Calculated properties

[PBEsol + Boltzmann transport with a constant mean free path] orthorhombic La₂Al₃Ge₄ (lanthanum aluminum germanide) [Cmce], r²SCAN meta-GGA geometry, axes labelled b, c, a from longest to shortest (remark: the same calculation in r2SCAN missed its lab check; the mean Hall coefficient's sign depends on the scattering that is assumed; so anisotropic that a polycrystal's value can lie far from the mean): ordinary Hall coefficient R0 at 295 K in a weak field parallel to a (negative for electron-like carriers) = -3.11 ×10⁻¹⁰ m³/C, normal Hall coefficient at 295 K (low field along b, negative for n-type conduction) = 3.10 ×10⁻¹⁰ m³/C, low-field ordinary Hall coefficient RH at 295 K for B ∥ c = -3.04 ×10⁻¹⁰ m³/C, ordinary ⟨RH⟩ (295 K, B → 0, orientation average) = -1.02 ×10⁻¹⁰ m³/C
[PBEsol + Boltzmann transport with a constant mean free path] orthorhombic intermetallic Lu₆Ni₂Sn [Immm], r²SCAN geometry, a < b < c setting (remark: the same calculation in r2SCAN missed its lab check): ordinary Hall coefficient R0 at 295 K in a weak field parallel to a (negative for electron-like carriers) = 0.306 ×10⁻¹⁰ m³/C, normal Hall coefficient at 295 K (low field along b, negative for n-type conduction) = 3.06 ×10⁻¹⁰ m³/C, low-field ordinary Hall coefficient RH at 295 K for B ∥ c = -2.81 ×10⁻¹⁰ m³/C, ordinary ⟨RH⟩ (295 K, B → 0, orientation average) = 0.187 ×10⁻¹⁰ m³/C